gas-phase dissociative electron attachment e⁻ + SnCl(OEt) → Sn(OEt)⁻ + Cl by ωB97M-V//ωB97X-D3(BJ) (remark: not checked against measurements) -> E_th (thermochemical, 0 K) 3.28 eV
gas-phase negative ion formation via e⁻ + MoO2HCl → MoO2Cl + H⁻ by B2GP-PLYP-D3(BJ)//ωB97X-D3(BJ) (remark: not checked against measurements) -> E_th (thermochemical, 0 K) 2.48 eV
electron-induced heterolytic cleavage AlBr2 → AlBr⁺ + Br⁻ in the gas phase by r²SCAN-D4//ωB97X-D3(BJ) (remark: not checked against measurements) -> E_th (thermochemical, 0 K) 8.19 eV
gas-phase dissociative electron attachment e⁻ + NiPr2 → NiPr⁻ + iPr, parent molecule: diisopropylaminyl radical by PBE0-D3(BJ)//ωB97X-D3(BJ) (remark: not checked against measurements) -> E_th (thermochemical, 0 K) 2.75 eV
the gas-phase dissociative ionization e⁻ + TeH(SH) → TeH⁺ + SH + 2 e⁻ by CCSD(T)//ωB97X-D3(BJ) (remark: not checked against measurements) -> E_th (thermochemical, 0 K) 11.06 eV
the gas-phase dissociative electron attachment e⁻ + MoCl4(OiPr) → MoCl4 + OiPr⁻ by PBE0-D3(BJ)//ωB97X-D3(BJ) (remark: not checked against measurements) -> E_th (thermochemical, 0 K) 0.70 eV
the gas-phase dissociative electron attachment e⁻ + Te(OH)2 → Te(OH) + OH⁻ by r²SCAN-D4//ωB97X-D3(BJ) (remark: not checked against measurements) -> E_th (thermochemical, 0 K) 1.16 eV
gas-phase dipolar dissociation e⁻ + ZrF4(PH3) → ZrF4⁻ + PH3⁺ + e⁻ by B2GP-PLYP-D3(BJ)//ωB97X-D3(BJ) (remark: not checked against measurements) -> E_th (thermochemical, 0 K) 9.59 eV
gas-phase negative ion formation via e⁻ + CFI → CF + I⁻ by CCSD(T)//ωB97X-D3(BJ) (remark: not checked against measurements) -> E_th (thermochemical, 0 K) -1.04 eV
GeCl2(OCH2CF3)⁻ formation by electron attachment to gas-phase GeCl3(OCH2CF3) with loss of a neutral chlorine atom by r²SCAN-D4//ωB97X-D3(BJ) (remark: not checked against measurements) -> E_th (thermochemical, 0 K) -0.06 eV
the gas-phase dissociative electron attachment e⁻ + Ru(NMe2) → Ru + NMe2⁻ by PBE0-D3(BJ)//ωB97X-D3(BJ) (remark: not checked against measurements; an atom's spin-orbit lowering may be too small) -> E_th (thermochemical, 0 K) 1.79 eV
reaction RuH2F2(g) + e⁻ → RuH2F⁺(g, rearranged) + F⁻(g) + e⁻ by B2GP-PLYP-D3(BJ)//ωB97X-D3(BJ) (remark: not checked against measurements) -> E_th (thermochemical, 0 K) 9.69 eV
gas-phase negative ion formation via e⁻ + Co(O)H2 → CoH2 + O⁻ by r²SCAN-D4//ωB97X-D3(BJ) (remark: not checked against measurements; the double hybrid and the other functionals disagree; a species has a lower, rearranged form; the neutral has a lower form) -> E_th (thermochemical, 0 K) 2.51 eV
the gas-phase dissociative ionization e⁻ + TaHCl2 → TaCl2 + H⁺ + 2 e⁻ by PBE0-D3(BJ)//ωB97X-D3(BJ) (remark: not checked against measurements; a ground state's spin is unsure) -> E_th (thermochemical, 0 K) 16.61 eV
gas-phase dissociative ionization e⁻ + BH3(NHMe2) → BH3 + HNMe2⁺ + 2 e⁻ by r²SCAN-D4//ωB97X-D3(BJ) (remark: not checked against measurements) -> E_th (thermochemical, 0 K) 9.51 eV
the gas-phase dissociative electron attachment e⁻ + AlCl(SMe) → AlCl⁻ + SMe by CCSD(T)//ωB97X-D3(BJ) (remark: not checked against measurements) -> E_th (thermochemical, 0 K) 1.62 eV
the gas-phase dissociative electron attachment e⁻ + SiH2(C2H4) → SiH(C2H4) + H⁻ by ωB97M-V//ωB97X-D3(BJ) (remark: not checked against measurements) -> E_th (thermochemical, 0 K) 3.17 eV
gas-phase dissociative ionization e⁻ + WF5(NEt2) → WF4(NEt2)⁺ + F + 2 e⁻ by B2GP-PLYP-D3(BJ)//ωB97X-D3(BJ) (remark: not checked against measurements) -> E_th (thermochemical, 0 K) 11.98 eV
the gas-phase dissociative ionization e⁻ + Nb(SH)4 → Nb(SH)3 + SH⁺ + 2 e⁻ by B2GP-PLYP-D3(BJ)//ωB97X-D3(BJ) (remark: not checked against measurements) -> E_th (thermochemical, 0 K) 13.91 eV
gas-phase dissociative electron attachment e⁻ + SiMe(OH) → Si(OH) + CH3⁻ by B2GP-PLYP-D3(BJ)//ωB97X-D3(BJ) (remark: not checked against measurements) -> E_th (thermochemical, 0 K) 3.12 eV
the gas-phase ion-pair formation e⁻ + Ru(OH) → Ru⁺ + OH⁻ + e⁻ by ωB97M-V//ωB97X-D3(BJ) (remark: not checked against measurements; an atom's spin-orbit lowering may be too small) -> E_th (thermochemical, 0 K) 8.63 eV
Sn⁺ + S⁻ ion-pair channel in gas-phase electron–SnS collisions by ωB97M-V//ωB97X-D3(BJ) (remark: not checked against measurements) -> E_th (thermochemical, 0 K) 9.69 eV
HfClBr2⁻ formation by electron attachment to gas-phase HfCl2Br2 with loss of a neutral chlorine atom by r²SCAN-D4//ωB97X-D3(BJ) (remark: not checked against measurements) -> E_th (thermochemical, 0 K) 4.11 eV
gas-phase dissociative ionization e⁻ + AlCp → Al + Cp⁺ + 2 e⁻ by ωB97M-V//ωB97X-D3(BJ) (remark: not checked against measurements) -> E_th (thermochemical, 0 K) 12.42 eV
the gas-phase ion-pair formation e⁻ + CFCl2 → CCl2⁺ + F⁻ + e⁻ by B2GP-PLYP-D3(BJ)//ωB97X-D3(BJ) (remark: not checked against measurements) -> E_th (thermochemical, 0 K) 9.86 eV
gas-phase ion-pair formation e⁻ + ZnEt(iPr) → Zn(iPr)⁺ + C2H5⁻ + e⁻ by r²SCAN-D4//ωB97X-D3(BJ) (remark: not checked against measurements) -> E_th (thermochemical, 0 K) 9.74 eV
gas-phase dissociative electron attachment e⁻ + SiH3CH2SiH2Me → SiH2Me⁻ + CH2SiH3, parent molecule: 1,3-disilabutane by B2GP-PLYP-D3(BJ)//ωB97X-D3(BJ) (remark: not checked against measurements) -> E_th (thermochemical, 0 K) 2.75 eV
MoClBr⁻ formation by electron attachment to gas-phase MoCl2Br with loss of a neutral chlorine atom by PBE0-D3(BJ)//ωB97X-D3(BJ) (remark: not checked against measurements) -> E_th (thermochemical, 0 K) 1.45 eV
gas-phase negative ion formation via e⁻ + AlCl2(OH2) → AlCl(OH2) + Cl⁻ by PBE0-D3(BJ)//ωB97X-D3(BJ) (remark: not checked against measurements) -> E_th (thermochemical, 0 K) 0.08 eV
gas-phase dissociative attachment (e + Hf(SiH3)Cl3 → SiH3⁻ + HfCl3) by B2GP-PLYP-D3(BJ)//ωB97X-D3(BJ) (remark: not checked against measurements) -> E_th (thermochemical, 0 K) 1.46 eV
gas-phase negative ion formation via e⁻ + SiH2I2 → SiHI2 + H⁻ by CCSD(T)//ωB97X-D3(BJ) (remark: not checked against measurements) -> E_th (thermochemical, 0 K) 2.97 eV
reaction Co(O)H2(g) + e⁻ → CoH2⁺(g, rearranged) + O⁻(g) + e⁻ by CCSD(T)//ωB97X-D3(BJ) (remark: not checked against measurements; some of this molecule's thresholds have a large triples correction; spin-contaminated; a species has a lower, rearranged form; the neutral has a lower form) -> E_th (thermochemical, 0 K) 9.42 eV